Simulation summary

r²SCAN+rVV10 gives AlCl3 adsorbed on the clean C54 TiSi2(001) surface (molecular adsorbate, areal density 0.64 nm⁻²) (remark: not checked against measurements; the thin slab distorts; the surface is metastable, as it has a lower form; at best metastable, as a reacted form is lower in r2SCAN+rVV10; a bond of the surface opens) a binding energy relative to ½ Al2Cl6 (negative = more stable than ½ Al2Cl6) of -2.30 eV.
RPBE gives Ni on Ag's site in Ag in Fm-3m (remark: the same calculation in PBEsol missed its lab check) a diagonal component of the isotropic elastic dipole tensor, P11 = P22 = P33 (positive for lattice expansion) of -3.8 eV.
HSE06 hybrid DFT gives oxygen interstitial close to the amorphous HfO2/amorphous InGaZn4O7 interface (within amorphous HfO2, 1.2 Å off interface 1, attached to 2 O in charge state q = +2, to 2 Hf and 1 Zn in charge state q = -2) (remark: one site in one model; a metastable level; the glass itself may hold the carrier; includes a wider rearrangement of the stack; the defect moves or rebonds away from this site; this method missed its lab check; includes rebonding) an unrelaxed trap level (-1 → -2, initial-state geometry) above the valence band top of amorphous InGaZn4O7 of 3.25 eV, a Franck-Condon shift in the final state of the -1 → -2 charge transition of 1.55 eV, an unrelaxed trap level (-2 → -1, initial-state geometry) above the valence band top of amorphous InGaZn4O7 of 0.46 eV, a Franck-Condon shift in the final state of the -2 → -1 charge transition of 1.25 eV and a 1D configuration coordinate offset ΔQ, charge states -1/-2 of 7.2 amu^½ Å.
LAK on r²SCAN geometries gives bulk GaAs (F-43m) in which B substitutes for 6.25% of the Ga (N_B = 1.4×10²¹ cm⁻³) (periodic dopants in the neutral charge state, lattice vectors of the r2SCAN-relaxed undoped host, spin-orbit effects omitted) (remark: the same calculation in HSE06 missed its lab check) a calculated doping-induced band gap change between the host-like band edges of -0.181 eV.
r2SCAN meta-GGA gives an O atom (neighbours Zn at 1.98 Å (which has 4 O), In at 2.08 Å (5 O), In at 2.13 Å (5 O), In at 2.54 Å (4 O); 3.09 Å from the defect) at an O vacancy (charge 0; the missing O was bonded to 3 In; nearest metals In at 1.9 Å, In at 2.0 Å, In at 2.1 Å, Zn at 2.9 Å and Ga at 3.4 Å) in a-InGaZnO4 cooled at a rate of 3 × 10¹² K/s (remark: not checked against measurements; a learned potential made the glass; with the core hole its sign may differ) an O 1s binding energy shift in the initial-state approximation, relative to the O mean in the pristine film of 0.10 eV and an initial-state O 1s core-level shift (CLS) from the same atom's binding energy in the pristine structure of -0.45 eV.
r2SCAN meta-GGA gives Na on Ga's site in beta-Ga2O3 in C2/m (in its lowest form at each charge) (remark: not checked against measurements) a defect relaxation volume in charge state -2 at EF = E_VBM of 9.4 Å3, a relaxation volume in charge state -2 with the Fermi level at the conduction band minimum of -5.1 Å3, a dΔE_f/dε for (001) in-plane biaxial strain (positive in tension), q = -2, εF = 0 at the VBM of -157 meV/% and a strain coefficient of the formation energy for uniaxial stress along [100], tension positive, charge state q = -2, EF = VBM of -32 meV/%.
r²SCAN-D4//ωB97X-D3(BJ) gives the reaction NbBr2(g) + e⁻ → NbBr(g) + Br⁻(g) (remark: not checked against measurements) a thermochemical onset at 0 K of 1.01 eV.
RPBE//rev-vdW-DF2 predicts that the reaction Ni(CH3C(O)CHC(CH2)O)(acac)* → Ni(acac)* + CH3C(O)CHC(CH2)O* on Ni/Si-terminated NiSi(111) (acac: acetylacetonate) (remark: this method puts whole depositions too far uphill; close to its periodic image, so may depend on the cell's size) has an energy change of the surface reaction, each species adsorbed on its own of -0.93 eV.
ωB97X-D3(BJ) predicts that the entrance-channel complex of the gas-phase Pt(CH3)2 + SiH2Cl2 → Pt(SiH2Cl)(CH3)2Cl oxidative addition (S = 0) has an entropy with respect to the infinitely separated reactants (298 K, 1 bar) of -161.8 J/(mol K), a length of the additional Pt-H bond between the two reactants of 1.66 Å, a Mayer bond order of the additional Pt–H bond between the two reactants of 0.52 and a Hirshfeld partial charge summed over the first reactant's atoms of 0.14 e.
binary-encounter-Bethe (BEB) theory on Hartree-Fock orbitals with an ωB97M-V threshold predicts that gaseous B(iPr)Cl2 (name: dichloro(isopropyl)borane) (remark: not checked against measurements) has an electron-impact ionization rate constant (Maxwellian EEDF, Te = 2 eV) of 1.9e-16 m³/s, an electron-impact ionization rate constant (Maxwellian EEDF, Te = 3 eV) of 2.1e-15 m³/s, an electron-impact ionization rate constant (Maxwellian EEDF, Te = 5 eV) of 1.7e-14 m³/s and an electron-impact ionization rate constant (Maxwellian EEDF, Te = 10 eV) of 9.8e-14 m³/s.
optB88-vdW//rev-vdW-DF2 predicts that the reaction Ru(cyclo[CCHCHCHCHCH])(tmm)* → Ru(tmm)* + cyclo[CCHCHCHCHCH]* on Ru(0001) (tmm: trimethylenemethane) (remark: the same calculation in rev-vdW-DF2 missed its lab check) has a forward barrier Ea,fwd, referenced to the adsorbed reactant of 0.77 eV.
r²SCAN+rVV10 predicts that an O atom (bonded to H and C; donating an H bond to O) of intact adsorbed tBuCOOH on Mo(110) surface with a 1/2 ML (2×1) oxygen overlayer in threefold sites (surface coverage 0.89 nm⁻²) has a bonded O–H distance of 1.04 Å, a bonded O–C distance of 1.29 Å, a H···O distance as donor D in D–H···O of 1.45 Å and a height relative to the topmost heavy atom of the surface before adsorption of 2.3 Å.
rev-vdW-DF2 gives splitting of chemisorbed or physisorbed CHCHCHCC into CHCHCH* + C2* on aluminum-terminated θ-CuAl2(001) a dTS(C–C) of the breaking bond of 2.44 Å, an imaginary frequency of the transition state (magnitude, rigid slab) of 66 cm^-1, a net Bader charge of the adsorbate at the transition state of -4.02 e and a ZPE correction to Ea,fwd of -0.07 eV.
DFT (PBEsol) gives perovskite-structured LaScO3 (epitaxial (001) film, -2% in-plane biaxial strain, P21/m symmetry) (remark: not checked against measurements) a total-energy difference (strained minus stress-free cell) of 47.5 meV per formula unit and an average in-plane normal stress (positive in tension) of -6.1 GPa.
HSE06 band edges on the r²SCAN+rVV10 line-up predicts that the Rh/o-Hf0.5Zr0.5O2/Rh stack in short circuit ((001)-oriented Pca2_1 film, (111)-oriented metal) (8 cation layers thick, ordered alloy, fcc Rh strained to match the film, abrupt interfaces, single domain, polarization relative to cubic fluorite) (remark: this method missed its lab check; the electrode is strained by up to 5.4%) has an electron Schottky barrier height with polarization pointing away from the interface of 2.76 eV, a Schottky barrier for electrons ΦBn (P toward the contact) of 3.01 eV, a hole Schottky barrier height with polarization pointing away from the interface of 3.02 eV and a hole SBH at the interface on the head side of the polarization vector of 2.76 eV.
r²SCAN-D4//ωB97X-D3(BJ) gives the gas-phase dissociation RuCpCl(CO)2 → RuCl(CO)2 + Cp (remark: not checked against measurements) a bond dissociation energy (BDE) at 0 K of 3.23 eV.